Calculated properties

[DFT-r2SCAN] CaPdTe [P6̄m2]: V/N = 24.5 Å3/atom
[DFT-r2SCAN] Y3Pd2Al [P4/mmm]: V/N = 22.2 Å3/atom
[r²SCAN+U] SrFeF4 [C2/c]: NN Fe–F separation = 2.00 Å, NN Sr–F separation = 2.43 Å
[r²SCAN+rVV10] C₁₉H₁₄O₂ [P1̄]: me* = 2.10 m_e